DFT results

The reaction O-SiHMe(OEt)* + H2O → O-SiHMe(OH)* + EtOH (co-reactant's ligand exchange; following O-H* + SiHMe(OEt)2 → O-SiHMe(OEt)* + EtOH; the grafted Si is bonded to one O of the surface) on amorphous SiO2 with a surface OH concentration of 4.1 per nm² (surface supercell of 1.45 nm²) was studied in ωB97M-V//r²SCAN+rVV10 (remark: not checked against measurements; one patch of a glass that a learned potential made), where its E_ads of the unreacted molecule (negative = bound) equals -0.44 eV, its E_rxn (separated products vs. separated reactants) equals 0.31 eV, its reaction energy for the lowest-energy site found, between separated reactants and separated products equals 0.23 eV, its reaction energy from separated reactants to adsorbed products, before desorption equals -0.16 eV and its energy of desorption of the gaseous product equals 0.47 eV. Within HSE06-D3(BJ)//r²SCAN+rVV10, the reaction C2H2(g) → C2H2* (addition to dangling bonds; one C atom bonds to each site) at two neighbouring rebonded atoms at a step's foot (bare Si and bare Si) on otherwise H-covered Si(001)-2×1 with rebonded SB steps (4.73 nm² cell) (remark: not checked against measurements; one of the step's bonds has already formed) is found to have an E_ads of the unreacted molecule (negative = bound) of -1.01 eV.